Calculated properties

With DFT-r2SCAN, we obtain for Ti3WC4 in I4/mmm (remark: metallic, and in good metals electrons carry most of the heat) an electronic thermal conductivity from the Wiedemann–Franz law at 300 K of 25 W m-1 K-1, a B/G of 1.33, a compressional wave velocity of 8.83 km/s, a shear-wave speed c_s of 5.41 km/s, a mean sound speed of 5.97 km/s, a Debye temperature θ_D of 823 K and a minimum lattice thermal conductivity κ_min of 2.3 W m-1 K-1.